[HSE06 on r2SCAN geometries] amorphous GaZnO_x (Ga/Zn = 1/1), Ga atom (neighbours O at 1.80, 1.85 and 1.87 Å; H at 1.57 Å; nearest metal Zn at 3.00 Å; 1.57 Å from the defect) at an O vacancy holding two H (charge 0; as two H on metals; the missing O was bonded to 2 Ga and 1 Zn; nearest metals Ga at 1.7 Å, Ga at 2.0 Å, Zn at 2.4 Å, Zn at 3.0 Å and Zn at 3.3 Å) (remark: such values missed their lab check; a learned potential made the glass): C_Q (e²qQ/h) of ⁷¹Ga = -9.2 MHz, electric field gradient asymmetry parameter = 0.49
[LAK on r2SCAN geometries] amorphous In-Ga-Zn oxide (In:Ga:Zn = 1:4:1), Ga atom (bonded to 5 O; 3.73 Å from the defect) at interstitial H (charge -1; as H on metal; nearest metals Ga at 1.6 Å, Zn at 2.7 Å, Ga at 3.1 Å, Ga at 3.2 Å and Zn at 3.3 Å) (remark: such values missed their lab check; a learned potential made the glass; usually not the lowest form at this charge): C_Q (e²qQ/h) of ⁷¹Ga = 16.4 MHz
[r²SCAN] amorphous In-Ga-Zn oxide (In:Ga:Zn = 2:3:1), Ga atom (bonded to 4 O; 3.98 Å from the defect) at interstitial H (charge -1; as H on metal; nearest metals In at 1.7 Å, Zn at 2.7 Å, Zn at 2.9 Å, Ga at 3.3 Å and Ga at 3.8 Å) (remark: such values missed their lab check; a learned potential made the glass; usually not the lowest form at this charge; includes a lasting rearrangement of the glass): C_Q (e²qQ/h) of ⁷¹Ga = -9.0 MHz, electric field gradient asymmetry parameter = 0.47
[HSE06 on r2SCAN geometries] amorphous InGaO_x (In/Ga = 1/2), Ga atom (bonded to 4 O at 1.80 to 1.89 Å), quenched structure 5, no defects (remark: such values missed their lab check; a learned potential made the glass): C_Q (e²qQ/h) of ⁷¹Ga = -18.4 MHz
[r²SCAN] amorphous In-Ga oxide (In:Ga = 1:5), Ga atom (bonded to 4 O at 1.79 to 1.91 Å) (the higher in coupling of 2 such), defect-free, quenched sample 3 (remark: such values missed their lab check; a learned potential made the glass): C_Q (e²qQ/h) of ⁷¹Ga = 17.9 MHz, electric field gradient asymmetry parameter = 0.67
[HSE06 on r2SCAN geometries] amorphous GaZnO_x (Ga/Zn = 5/1), Ga atom (bonded to 4 O at 1.80 to 1.90 Å) (the higher in coupling of 2 such), quenched structure 3, no defects (remark: such values missed their lab check; a learned potential made the glass): C_Q (e²qQ/h) of ⁷¹Ga = 18.4 MHz
[LAK on r2SCAN geometries] amorphous Ga-Zn oxide (Ga:Zn = 2:1), Ga atom (bonded to 4 O; to 5 O without the defect; 3.90 Å from the defect) at interstitial H (charge -1; as H on metal; nearest metals Ga at 1.6 Å, Zn at 2.1 Å, Ga at 2.3 Å, Ga at 2.9 Å and Ga at 3.1 Å) (remark: such values missed their lab check; a learned potential made the glass; usually not the lowest form at this charge; includes a lasting rearrangement of the glass): C_Q (e²qQ/h) of ⁷¹Ga = 10.3 MHz
[r²SCAN] amorphous In-Ga-Zn-O (In:Ga:Zn = 3:2:1), Ga atom (bonded to 4 O at 1.82 to 1.87 Å) (the lower in coupling of 2 such), quenched structure 4, no defects (remark: such values missed their lab check; a learned potential made the glass): C_Q (e²qQ/h) of ⁷¹Ga = -10.8 MHz, electric field gradient asymmetry parameter = 0.65
[HSE06 on r2SCAN geometries] amorphous InGaZnO4, Ga atom (bonded to 4 O; 3.92 Å from the defect) at an O vacancy with one H 4.0 Å away (charge -1; as H on metal; the missing O was bonded to 1 In, 1 Ga and 1 Zn; the metals nearest to the vacant site are Ga at 1.4 Å, In at 1.7 Å, Zn at 2.2 Å, Zn at 3.3 Å and In at 3.5 Å) (remark: such values missed their lab check; a learned potential made the glass; metals trap two of the electrons, and in HSE06 such forms are almost never as stable as charge +1): C_Q (e²qQ/h) of ⁷¹Ga = 22.7 MHz
[r²SCAN] amorphous In-Ga-Zn oxide (In:Ga:Zn = 1:2:1), Ga atom (bonded to 6 O at 1.92 to 2.16 Å), defect-free, quenched sample 8 (remark: such values missed their lab check; a learned potential made the glass): C_Q (e²qQ/h) of ⁷¹Ga = -8.4 MHz, electric field gradient asymmetry parameter = 0.11
[r²SCAN] amorphous Ga2O3, Ga atom (bonded to 5 O; 3.93 Å from the defect) at interstitial H (charge -1; as H on metal; nearest metals Ga at 1.6 Å, Ga at 2.3 Å, Ga at 3.0 Å, Ga at 3.1 Å and Ga at 3.2 Å) (remark: such values missed their lab check; a learned potential made the glass; usually not the lowest form at this charge): C_Q (e²qQ/h) of ⁷¹Ga = -24.6 MHz, electric field gradient asymmetry parameter = 0.85
[HSE06 on r2SCAN geometries] amorphous In-Ga oxide (In:Ga = 1:1), Ga atom (neighbours O at 1.84, 1.85 and 1.87 Å; H at 1.65 Å; nearest metal Ga at 2.98 Å; 1.65 Å from the defect) at an O vacancy holding two H (charge 0; as two H on metals; the missing O was bonded to 3 Ga; nearest metals Ga at 1.6 Å, Ga at 2.1 Å, Ga at 2.4 Å, In at 3.3 Å and Ga at 3.4 Å) (remark: such values missed their lab check; a learned potential made the glass; includes a lasting rearrangement of the glass): C_Q (e²qQ/h) of ⁷¹Ga = -16.0 MHz, electric field gradient asymmetry parameter = 0.38